{"compound": "Eu (europium)", "space_group": "P6₃/mmc", "system": "(112̄0)-oriented surface, film thickness 11.4 Å", "method": "SevenNet-l3i5 (machine-learned potential)", "surface energy [J/m²]": 0.2}
{"compound": "CaGa2Al2", "space_group": "P4/nmm", "system": "(100) surface, 8.6 Å film", "method": "PET-OMat-S (machine-learned potential)", "surface energy [J/m²]": 0.7}
{"compound": "Ta₂ZrHfSi₂", "space_group": "I4mm", "system": "(100)-oriented surface, film thickness 7.6 Å", "method": "rev-vdW-DF2", "remark": "doubtful: it includes the strain energy of another functional's geometry", "surface energy [J/m²]": 2.7}
{"compound": "Pt5PdCu4", "space_group": "P4/mmm", "system": "(101) surface, 10.8 Å film", "method": "DFT-PBEsol", "surface energy [J/m²]": 2.1}